First-principles data

cubic Ag2HfO6W in Fm-3m; DFT-HSE06; mass density 8.926 g cm⁻³; a 7.945 Å
InAlPSb in P-4m2; PET-MAD-S 1.6 (machine-learned potential); lowest optical phonon frequency at Γ (imaginary shown as negative) 44.61 cm⁻¹